Compound; Space group; Theory; Bulk modulus [GPa]
tetragonal RuPtGa2; P4/mmm; HSE06; 217
monoclinic CuAg4Sn; C2/m; PBEsol; 109
monoclinic BiSb3Se4Te2; Cm; PET-OMAD-S+D3(BJ) (machine-learned potential); 49
tetragonal CuIn3P2Te2; P-4m2; PET-MAD-S 1.6 (machine-learned potential); 56
CaAgCuSi2; I-4m2; PBEsol; 96
cubic ScNbRu4; F-43m; PBEsol; 244
tetragonal CaPtSiN; P4/nmm; PET-OMAD-S (machine-learned potential); 127
trigonal cadmium metaphosphate; P-31m; PBEsol; 179
hexagonal V4ZnCuC2; P-6m2; PBEsol; 183
cubic ordered CoSn0.25Si1.75; P-43m; LDA; 188
MoZn2Ga; P4/mmm; PBEsol; 156
SrMg2Lu; P4/mmm; PBEsol; 31
rhombohedral In7P2As2Sb3; R3m; PET-OMat-S (machine-learned potential); 43
tetragonal GdAgTe2; P-421m; MACE-MPA-0+D3(BJ) (machine-learned potential); 43
monoclinic BaSr4N2Se2; C2/m; PBEsol0; 49
orthorhombic MoZn3; Pmm2; PET-OMAD-S (machine-learned potential); 136
rhombohedral La2CrNiO6; R-3; PET-OMat-S (machine-learned potential); 154
cubic SrLaAgIn; F-43m; PBEsol; 44
tetragonal Na2CdGeS4; I-42m; PBEsol; 33
cubic Sc2AgSn; Fm-3m; PET-OMAD-S (machine-learned potential); 81
hexagonal molybdenum monoarsenide; P-6m2; PBEsol; 203
tetragonal Ti4NbCo5; P4/mmm; SevenNet-0 (machine-learned potential); 165
tetragonal SrGeP2; I-42d; PBEsol; 52
orthorhombic Y2Rh2Sb; Immm; PET-OMat-S (machine-learned potential); 104
orthorhombic Na2LiBrI2; Cmcm; PBEsol; 19
orthorhombic ordered Hg0.25Cd0.75Se0.5Te0.5; Cmm2; PBEsol; 46
orthorhombic B4P2AsSb; Amm2; PET-OMat-S (machine-learned potential); 129
BaCa4Bi2O2; Pmm2; PBEsol; 50
monoclinic ordered CrSe1.25S0.75; Cm; r²SCAN+rVV10; 48
hexagonal ordered GdCuGe0.5Sn0.5; P-6m2; HSE06; 81
orthorhombic ordered La2Se1.5S1.5; Pmc21; MACE-MPA-0+D3(BJ) (machine-learned potential); 66
rhombohedral ordered In0.5Ga0.5P0.75Sb0.25; R3m; PET-OMAD-S (machine-learned potential); 62